DFT results

At the DFT-r2SCAN level, the (01-12) surface of MgTa3N4 (P-3m1) shows a surface energy per unit area of 1.78 J m-2.

According to r2SCAN+rVV10 with independent particles and HSE06's gap, where absorption reaches 1 per μm, Ti$_2$PtBa$_6$O$_{11}$ (Immm, orthorhombic) (remark: by direct transitions alone, 0.68 eV above the indirect gap) has an absorption onset (α = 1 μm⁻¹) of 3.62 eV.